First-principles data

* TiAu4 (101) (I4/m, tetragonal), t_film = 16.9 Å: SOGGA work function 5.07 eV
* RuI3, Co substituting for Ru in a sheet, 1 in 8: DFT-PBEsol (remark: doubtful: the moment doesn't fit the electron count, so bands are partly filled on this k-mesh) theoretical widest gap near the Fermi level 0.524 eV, theoretical gap between filled and empty levels 0.000 eV